Simulation summary

When Cr2W5 (C2/m) is calculated with DFT-r2SCAN, the average Cr-site bond length (8 nearest neighbors) is 2.654 Å.
We ran DFT-PBEsol on ZrHfB (P2/m) (+1.6% (001) biaxial strain) and found that its volume per atom is 16.5 Å3/atom.
We ran DFT (LDA) on PtCo2GeSi2 (P4/mmm) and found that its density of states within about 0.2 eV of the Fermi energy is 0.667 states/eV per atom.
When ZnMg5SSe5 (R3) is calculated with vdW-DF3-opt2, the hole effective mass (harmonic mean over directions) is 0.571 mₑ.
We ran DFT-r2SCAN on CrSi2 (Fddd) (remark: doubtful: the gap is so narrow that the bands may be crossed or inverted) and found that its theoretical energy gap is 0.14 eV. Measurements on CrSi2 (P6222) find a band gap of 0.36 eV (single crystal, indirect, optical).
We ran RPA@r²SCAN on PtB (I4_1/amd) and found that its formation enthalpy is 0.18 eV per atom.
We ran MACE-MPA-0 (machine-learned potential) on Cu2RhTi (I4/mmm) (uniaxial strain ∥ [100]: +1.5%) and found that its strain energy is 0.801 meV/atom and its longitudinal stress in uniaxial tension (+) or compression (−) is 1.313 GPa.
We ran PET-OMat-S (machine-learned potential) on VNi2 (I4/mmm) and found that its formation enthalpy is -0.21 eV per atom.
When MoReS4 (P-6m2) (at 1 GPa) is calculated with DFT (LDA), the theoretical energy gap is 0.00 eV.
When 4H-ZnS (+1% equibiaxial strain in (11-20), other strain components zero) is calculated with evGW@r²SCAN, the E_onset (α = 10 μm⁻¹) is 5.066 eV, the reflectivity at 589 nm is 15.11 %, the refractive index at 589 nm is 2.272, the extinction coefficient k at 589 nm is 0.000, the refractive index at 193 nm is 3.143 and the extinction coefficient k at 193 nm is 0.939. When unstrained ZnS (zincblende, F-43m) is measured, the refractive index is 2.26 (at 3000 nm).
We ran r²SCAN+SOC on Al5Ti4Ir (P4/mmm) and found that its volume per atom is 15.7 Å3/atom.
When a two-dimensional crystal of ordered ZrS1.5Se0.5 is calculated with r²SCAN-L, the electron affinity is 5.17 eV.
When Ca4As2ClI (R-3m) is calculated with DFT-r2SCAN, the electron band mass is 0.46 mₑ.
We ran DFT (LDA) on PtRu (Pm-3m) (lattice fixed to that of RuAl) and found that its theoretical energy gap is 0.00 eV.
When PtSnNbS6 (P3m1) (under +1.12% shear between [1-100] and [11-20]) is calculated with r²SCAN+rVV10, the density of states within about 0.2 eV of the Fermi energy is 0.257 states/eV per atom, the strain energy is 0.482 meV/atom and the shear stress τ is 0.680 GPa.
When Sr4Ba2N3H3 (C2/m) is calculated with HSE03, the theoretical energy gap is 2.42 eV.